Within hybrid DFT (HSE06), F on O's site next to Sr on Hf's site in HfO2 (space group Pca21) (charge 0, spin 1/2, on the O site with 3 Hf at a mean 2.10 Å, about C1 symmetry, nucleus: Hf with 7 O at 2.02 to 2.27 Å, 2.08 Å from the atom with the most spin) (remark: this charge is never the stable one; the electron may be partly the host's own; the isotropic part lacks core polarization) is found to have a ¹⁷⁷Hf principal hyperfine coupling constant (smallest in magnitude) of -24.5 MHz, a hafnium-177 hyperfine interaction tensor eigenvalue with the middle absolute value of -26.0 MHz and a largest-magnitude principal value of the ¹⁷⁷Hf hyperfine tensor of -27.6 MHz.